First-principles data

Within DFT (r2SCAN), Cs2AgSbCl6 double perovskite (Fm-3m) is found to have a shear modulus of 11 GPa and a Young's modulus of 29 GPa. Br2Eu3O3 (P4/nmm) was studied in DFT (PBE), where its largest atomic moment equals 6.23 μB, its magnetisation equals 1.24 T, its size of the spin polarisation at Fermi level equals 100 % and its lead of parallel spins over the best other order equals 1 meV per magnetic atom.